Computed values

DFT (r2SCAN) run on Sc4SnC2Sb (P-6m2, no. 187) finished: modulus of rigidity (G) = 65.2 GPa, Young's modulus of elasticity = 162 GPa, Poisson's ratio = 0.24, ρ = 5.09 g/cm3, incompressibility K = 103 GPa, Ranganathan–Ostoja-Starzewski anisotropy index = 0.03
DFT (r2SCAN) run on Lu3Ru2Cu (P4/mmm, no. 123) finished: avg. Bader charge (Lu) = 1.43 e, avg. Bader charge (Ru) = -1.59 e, avg. Bader charge (Cu) = -1.11 e